Computed values

Task: estimate the RPBE result for Pb at the Σ7 (321)[-111] symmetric tilt grain boundary in fcc Au (one solute atom per 0.95 nm²) (remark: the same calculation in r2SCAN missed its lab check).
Answer: solute binding energy at the most stable site relative to a substitutional site in bulk Au, negative if bound -0.55 eV